crystal	symmetry	functional	constant-volume pressure rise per kelvin at 300 K from DFT-PBEsol [MPa/K]
NaSbTe2	No. 166	PBEsol	2.03